First-principles data

trigonal Ni₂In₃ (011̄1) on top of tetragonal YSi₂ (001) by r²SCAN+rVV10 => separation work 1.95 J/m2, closest atomic contact across the interface 2.21 Å, junction contact potential -0.261 eV